{"compound": "Si", "space_group": "Fd-3m", "system": "Ni on Si's site at the perfect 60° dislocation, Burgers vector 1/2⟨110⟩, line along ⟨110⟩, glide plane (111), core structure: glide set, with a 5/7 ring and its core atoms paired along the line, one defect per 15.4 Å of line", "method": "DFT (r2SCAN)", "remark": "not checked against measurements", "(+1/0) transition level above the bulk valence band maximum for the defect in bulk material [eV]": 0.09, "(0/-1) transition level above the bulk valence band maximum for the defect in bulk material [eV]": 0.42}
{"compound": "hexagonal aluminum nitride", "space_group": "No. 186", "system": "Mg_i at the ⟨c⟩ screw threading dislocation core, Burgers vector b = [0001], ξ ∥ [0001], most stable core structure found, defect spacing of 10.0 Å along the dislocation line", "method": "HSE06 on r2SCAN geometries", "remark": "not checked against measurements", "(-1/-2) transition level above the bulk valence band maximum for the defect in bulk material [eV]": 5.46}
{"compound": "SiC", "space_group": "P63mc", "system": "O on C's site at the C core of the Frank partial of vacancy type, 4H polytype, Burgers vector 1/4[0001], line along ⟨11-20⟩, fault plane (0001), lowest core structure found, one defect per 12.3 Å of line", "method": "DFT (r2SCAN)", "remark": "not checked against measurements", "charge transition level ε(+1/0) at the dislocation core, relative to the bulk VBM [eV]": 1.22, "(+2/+1) transition level above the bulk valence band maximum for the defect in bulk material [eV]": 1.70, "(+1/0) transition level above the bulk valence band maximum for the defect in bulk material [eV]": 1.97}
{"compound": "cubic gallium phosphide", "space_group": "No. 216", "system": "Ga-site As at the Ga core of the 90° Lomer dislocation, Burgers vector 1/2⟨110⟩, line along ⟨110⟩, glide plane (001), core structure: 5/7 ring, one defect per 15.4 Å of line", "method": "HSE06 on r2SCAN geometries", "remark": "not checked against measurements; includes the potential of a charged line, which depends on the cell; the crystal between the cell's cores is strongly sheared", "charge transition level ε(+2/0) at the dislocation core, relative to the bulk VBM [eV]": 1.37}
{"compound": "cubic carbon", "space_group": "No. 227", "system": "Co_C at the 30° Shockley partial, Burgers vector 1/6⟨112⟩, line along ⟨110⟩, glide plane (111), core structure: glide set, with its core atoms paired along the line, one defect per 10.1 Å of line", "method": "HSE06 on r2SCAN geometries", "remark": "not checked against measurements", "(0/-1) transition level above the bulk valence band maximum for the defect in bulk material [eV]": 3.27, "(-1/-2) transition level above the bulk valence band maximum for the defect in bulk material [eV]": 4.59}
{"compound": "hexagonal gallium nitride", "space_group": "No. 186", "system": "Li interstitial at the perfect 1/3⟨11-20⟩(0001) screw dislocation, Burgers vector 1/3⟨11-20⟩, line along ⟨11-20⟩, core structure: shuffle set, in the middle of a six-membered ring, one defect per 12.7 Å of line", "method": "DFT (r2SCAN)", "remark": "not checked against measurements", "charge transition level ε(+1/0) at the dislocation core, relative to the bulk VBM [eV]": 1.64, "charge transition level ε(0/-1) at the dislocation core, relative to the bulk VBM [eV]": 1.88}
{"compound": "GaAs", "space_group": "F-43m", "system": "Ni on Ga's site at the As core of the Frank partial of vacancy type, Burgers vector 1/3⟨111⟩, line along ⟨110⟩, fault plane (111), lowest core structure found, one defect per 16.0 Å of line", "method": "DFT (r2SCAN)", "remark": "not checked against measurements; includes the potential of a charged line, which depends on the cell", "charge transition level ε(+1/0) at the dislocation core, relative to the bulk VBM [eV]": 0.13, "charge transition level ε(0/-1) at the dislocation core, relative to the bulk VBM [eV]": 0.42}